Task: estimate the r2SCAN meta-GGA result for a missing oxygen atom near the interface of o-Hf0.5Zr0.5O2(100) on a-SiO2 (5.7 Å into the a-SiO2 from interface 1) (remark: one site in one model; a metastable level in HSE06; includes a wider rearrangement of the stack; the same calculation in HSE06 missed its lab check).
Answer: trap level Et(+2/+1) referenced to EV of orthorhombic Hf0.5Zr0.5O2 2.53 eV and trap level Et(+1/0) referenced to EV of orthorhombic Hf0.5Zr0.5O2 2.39 eV

Task: estimate the HSE06 hybrid DFT result for an O vacancy with 2 N in place of 2 O beside it near the interface of orthorhombic Hf0.5Zr0.5O2(100) on amorphous Al2O3 (0.0 Å into the a-Al2O3 from interface 1) (remark: one site in one model; involves a charge at which two N have bonded as N2 or its anion; includes a wider rearrangement of the stack; this method missed its lab check).
Answer: trap level Et(+4/+2) referenced to EV of orthorhombic Hf0.5Zr0.5O2 2.34 eV